First-principles data

Crystal  Symmetry  Case  Theory  Ionization potential [eV]
barium nickel tungstate  Fm-3m, no. 225  (100) surface, terminated by O over 2 Ba, from the bulk band edges  r2SCAN+U  4.2
Sr2IrO5  Pnma  (001) surface, ending in SrO over 2 O, from the bulk band edges  r²SCAN  3.8
Bi$_{2}$GeO$_{5}$  Cmc2$_{1}$, no. 36  (110) surface, terminated by O over Bi and Ge, from the bulk band edges  r²SCAN  5.9
MgZn$_{2}$S$_{3}$  Cmc2$_{1}$, no. 36  (110) surface, terminated by Zn$_{2}$S$_{2}$ over MgZnS$_{2}$, from the bulk band edges  r²SCAN  6.6